compound; space group; theory; remark; result
SrPtF; R-3m, no. 166; DFT-PBEsol; -; "G_VRH 31.96 GPa; aggregate Young's modulus Y (VRH) 85.29 GPa; elastic stiffness coefficient c11 162.9 GPa; elastic stiffness coefficient c12 99.21 GPa; elastic stiffness coefficient c13 38.33 GPa; elastic stiffness coefficient c33 122.5 GPa"
Ga3Al3TeSe2S3; P31m, no. 157; PET-OMat-S+D3(BJ) (machine-learned potential); without LO-TO splitting; top zone-centre optical mode 421 1/cm